{"formula": "Sn8Rh5Ir", "sg": "P-1", "xc": "SevenNet-0 (machine-learned potential)", "polycrystalline transverse sound velocity [km s⁻¹]": 1.772, "Debye temperature ΘD from the average sound velocity [K]": 218.1}
{"formula": "ZrHf2S2Se4", "sg": "P3m1", "case": "neutral vacant Se site (Va_Se) (site 4 of 4), periodic cell with 36 atoms", "xc": "r²SCAN+rVV10", "remark": "doubtful: the moment doesn't fit the electron count, so bands are partly filled on this k-mesh", "total spin magnetic moment of the cell [μ_B]": 1.556, "max. atomic spin moment ms [μ_B]": 0.242}
{"formula": "AlInSc4N6", "sg": "P2/m", "case": "neutral O at an interstitial site (O_i), 24 atoms per supercell, pure elements as reference", "xc": "HSE", "remark": "doubtful: it includes the strain energy of another functional's geometry", "formation energy [eV]": 0.4}
{"formula": "Ga2Zn2LaCa2(11-20) slab", "sg": "R-3m", "case": "11.1 Å thin film", "xc": "GGA-PBEsol", "remark": "doubtful: the cells may differ in a second way, such as a distortion that only some of them made, so their differences needn't come from the stated change", "N(E) within ~0.2 eV of EF [states/eV per atom]": 0.679}
{"formula": "TaZr4N4(001) slab", "sg": "I4/m", "case": "4.6 Å thin film", "xc": "r²SCAN+SOC", "work function φ [eV]": 2.8}
{"formula": "α-WB", "sg": "I41/amd", "xc": "HSE", "calculated band gap Eg [eV]": 0.0, "expt.": "band gap = 0 eV (a metal, no gap)"}
{"formula": "EuFe4Sb12", "sg": "Im-3", "case": "neutral Fe interstitial, 34-atom cell", "xc": "GGA-PBEsol", "remark": "not the ground state", "greatest distance moved by any host atom [angstrom]": 0.330}
{"formula": "NiAu5Cu6", "sg": "Cmmm", "case": "(010) surface, 17.5 Å film", "xc": "r²SCAN+rVV10", "N(E) within ~0.2 eV of EF [states/eV per atom]": 0.279}